DFT results

CoCuAl3 (#156) by PBE → E_form -0.40 eV per atom
TiSiO4 (#5) by PBEsol → E_form -2.94 eV per atom